DFT results

According to DFT (PBEsol), polar orthorhombic (Pca21) ZrO2 with Ti on 6.25% of the cation sites ((001) film at 0% biaxial strain, one quasi-random Zr30Ti2O64 cell, uniform polarization reversal through the tetragonal structure) (remark: not checked against measurements) has a switching barrier of 41.5 meV per formula unit, an energy of the reversed state relative to the start, with the dopants left in place of 2.5 meV per formula unit and a spontaneous polarization (half the charge switched along c) of 53.7 μC/cm².

According to DFT (PBEsol), polar orthorhombic (Pca21) Hf0.5Zr0.5O2 with Sr on 3.12% of the cation sites and compensating vacancies on 1.56% of the O sites (at zero stress, one Zr16Hf15SrO63 SQS realization, spatially uniform switching, roles of polar and spacer layers exchanged) (remark: not checked against measurements) has a switching barrier of 53.9 meV per formula unit, an energy of the reversed state relative to the start, with the dopants left in place of 19.5 meV per formula unit and a spontaneous polarization (half the charge switched along c) of 49.5 μC/cm².

At the r²SCAN+rVV10 level, polar orthorhombic (Pca21) ZrO2 with Gd on 3.12% of the cation sites and Nb on 3.12% of the cation sites (0 GPa, one Zr30GdNbO64 quasirandom supercell, spatially uniform +P to −P switching, cross-plane oxygen motion through Pbcm) (remark: not checked against measurements) shows a switching barrier of 126.7 meV per formula unit, an energy of the reversed state relative to the start, with the dopants left in place of 0.3 meV per formula unit and a spontaneous polarization (half the charge switched along c) of 66.4 μC/cm².

According to r2SCAN meta-GGA, polar orthorhombic (Pca21) HfO2 with Ce on 12.5% of the cation sites, with the dopants filling adjacent cation planes in turn, normal to the polar phase's a axis (stress-free, Hf28Ce4O64 cell, uniform polarization reversal with oxygen crossing the cation planes, through Pbcm) (remark: not checked against measurements) has a switching barrier of 169.7 meV per formula unit, an energy of the reversed state relative to the start, with the dopants left in place of 0.0 meV per formula unit and a spontaneous polarization (half the charge switched along c) of 70.3 μC/cm².

According to r2SCAN meta-GGA, polar orthorhombic (Pca21) ZrO2 with Sc on 6.25% of the cation sites and compensating vacancies on 1.56% of the O sites ((001) thin film, -2% epitaxial strain, one Zr30Sc2O63 SQS supercell, lowest unconstrained path found for ferroelectric switching of 32 f.u.) (remark: not checked against measurements; the path passes a structure below both polar states) has a switching barrier of 25.8 meV per formula unit.

According to HSE06 on r²SCAN+rVV10 geometries, polar orthorhombic (Pca21) HfO2 with Si on 6.25% of the cation sites (ε = +1% (biaxial), (001) film, Hf30Si2O64 SQS supercell, uniform P reversal along the tetragonal-mediated path) (remark: not checked against measurements; the polar phase is strongly distorted; the tetragonal structure is distorted) has a switching barrier of 25.6 meV per formula unit.

At the r²SCAN+rVV10 level, wurtzite-type Al0.75Sc0.25N containing Ti at 12.5% of cation sites and charge-balancing cation vacancies at 4.17% of cation sites (stress-free, single Al28Sc12Ti6N48 special quasirandom structure, lowest-barrier path found without constraints for polarization reversal in 48 formula units) (remark: not checked against measurements; the saddle is unconfirmed) shows a switching barrier of 25.7 meV per formula unit.

According to DFT-LDA, polar orthorhombic (Pca21) HfO2 with Ca on 3.12% of the cation sites and compensating vacancies on 1.56% of the O sites ((111) thin film, +3% epitaxial strain, one Hf31CaO63 SQS supercell, lowest unconstrained path found for ferroelectric switching of 32 f.u.) (remark: not checked against measurements) has a switching barrier of 15.7 meV per formula unit.

At the r2SCAN meta-GGA level, polar orthorhombic (Pca2_1) Hf0.5Zr0.5O2, La on 6.25% of cation sites, Ti on 3.12% of cation sites, compensating O vacancies on 1.56% of O sites (0 GPa, one Zr15Hf14La2TiO63 quasirandom supercell, spatially uniform +P to −P switching, cross-plane oxygen motion through Pbcm) (remark: not checked against measurements) shows a switching barrier of 142.3 meV per formula unit, an energy of the reversed state relative to the start, with the dopants left in place of 7.2 meV per formula unit and a spontaneous polarization (half the charge switched along c) of 68.1 μC/cm².

At the HSE06 on r²SCAN+rVV10 geometries level, polar orthorhombic (Pca21) HfO2 with Sr on 3.12% of the cation sites and compensating vacancies on 1.56% of the O sites (uniform cation-plane-crossing switching path through Pbcm (oxygen crosses), (001) film, ε_biax = +3%, one quasirandom Hf31SrO63 cell) (remark: not checked against measurements) shows a switching barrier of 208.1 meV per formula unit.

According to DFT-LDA, polar orthorhombic (Pca21) ZrO2 with Ce on 12.5% of the cation sites (stress-free, one quasi-random Zr28Ce4O64 cell, uniform polarization reversal through the tetragonal structure) (remark: not checked against measurements) has a switching barrier of 18.5 meV per formula unit, an energy of the reversed state relative to the start, with the dopants left in place of 3.2 meV per formula unit and a spontaneous polarization (half the charge switched along c) of 49.3 μC/cm².

At the DFT (PBEsol) level, polar orthorhombic (Pca21) HfO2 with Ce on 6.25% of the cation sites (uniform cation-plane-crossing switching path through Pbcm (oxygen crosses), (111) film, ε_biax = 0%, one quasirandom Hf30Ce2O64 cell) (remark: not checked against measurements) shows a switching barrier of 168.6 meV per formula unit, an energy of the reversed state relative to the start, with the dopants left in place of -0.1 meV per formula unit and a spontaneous polarization (half the charge switched along c) of 69.3 μC/cm².

At the r²SCAN+rVV10 level, polar orthorhombic (Pca21) Hf0.5Zr0.5O2 with Mg on 3.12% of the cation sites and compensating vacancies on 1.56% of the O sites ((001) film at +2% biaxial strain, one quasi-random Zr16Hf15MgO63 cell, lowest unconstrained path found for polarization reversal in 32 formula units) (remark: not checked against measurements; the path passes a structure below both polar states; its saddle is one of uniform reversal) shows a switching barrier of 16.6 meV per formula unit.

According to HSE06 on r²SCAN+rVV10 geometries, Y-doped wurtzite GaN with Y on 8.33% of cation sites (film orientation (0001), biaxial strain 0%, one Ga44Y4N48 SQS, switching path: uniform, via layered hexagonal) (remark: not checked against measurements) has a switching barrier of 505.6 meV per formula unit.

According to DFT-LDA, wurtzite AlN with Zn on 12.5% of the cation sites and Si on 12.5% of the cation sites (stress-free, one quasi-random Al36Zn6Si6N48 cell, lowest unconstrained path found for polarization reversal in 48 formula units) (remark: not checked against measurements) has a switching barrier of 85.1 meV per formula unit.

According to r²SCAN+rVV10, wurtzite AlN with B on 16.7% of the cation sites ((0001) film at 0% biaxial strain, one quasi-random Al40B8N48 cell, lowest unconstrained path found for polarization reversal in 48 formula units) (remark: not checked against measurements) has a switching barrier of 81.6 meV per formula unit.

According to DFT-LDA, polar orthorhombic (Pca21) ZrO2 with Si on 6.25% of the cation sites (stress-free, one quasi-random Zr30Si2O64 cell, lowest unconstrained path found for polarization reversal in 32 formula units) (remark: not checked against measurements; the path passes a structure below both polar states) has a switching barrier of 1.0 meV per formula unit.

At the r²SCAN+rVV10 level, (Zn, Ti)-codoped w-AlN with Zn on 4.17% and Ti on 4.17% of cation sites (stress-free, single Al44Zn2Ti2N48 special quasirandom structure, lowest-barrier path found without constraints for polarization reversal in 48 formula units) (remark: not checked against measurements) shows a switching barrier of 87.7 meV per formula unit.

At the r²SCAN+rVV10 level, polar orthorhombic (Pca21) ZrO2 with Lu on 12.5% of the cation sites and Ta on 12.5% of the cation sites (stress-free, single Zr24Lu4Ta4O64 special quasirandom structure, lowest-barrier path found without constraints for polarization reversal in 32 formula units) (remark: not checked against measurements) shows a switching barrier of 29.3 meV per formula unit.

According to r²SCAN+rVV10, polar orthorhombic (Pca21) ZrO2 with Te on 3.12% of the cation sites (at zero stress, one Zr31TeO64 SQS realization, spatially uniform switching, roles of polar and spacer layers exchanged) (remark: not checked against measurements; the band's highest image may be no saddle; another path to the same state is lower) has a switching barrier of 114.1 meV per formula unit.

At the r2SCAN meta-GGA level, polar orthorhombic (Pca2_1) HfO2, Y on 12.5% of cation sites, Ce on 6.25% of cation sites, compensating O vacancies on 3.12% of O sites (stress-free, single Hf26Y4Ce2O62 special quasirandom structure, lowest-barrier path found without constraints for polarization reversal in 32 formula units) (remark: not checked against measurements; the polar phase is strongly distorted) shows a switching barrier of 69.0 meV per formula unit.

According to DFT-LDA, wurtzite GaN co-doped with Be on 2.08% of cation sites and O on 2.08% of anion sites (stress-free, single Ga47BeN47O special quasirandom structure, lowest-barrier path found without constraints for polarization reversal in 48 formula units) (remark: not checked against measurements) has a switching barrier of 119.4 meV per formula unit.

At the r²SCAN+rVV10 level, (Zn, Hf)-codoped w-AlN with Zn on 12.5% and Hf on 12.5% of cation sites (stress-free, single Al36Zn6Hf6N48 special quasirandom structure, lowest-barrier path found without constraints for polarization reversal in 48 formula units) (remark: not checked against measurements) shows a switching barrier of 70.7 meV per formula unit.

At the DFT-LDA level, the polar Pca2₁ phase of HfO2 with 12.5 cat.% V and N on 6.25% of anion sites (zero stress, single Hf28V4O60N4 SQS, homogeneous polarization switching via the tetragonal phase) (remark: not checked against measurements; the tetragonal structure is distorted) shows a switching barrier of 75.8 meV per formula unit, an energy of the reversed state relative to the start, with the dopants left in place of 25.1 meV per formula unit and a spontaneous polarization (half the charge switched along c) of 44.9 μC/cm².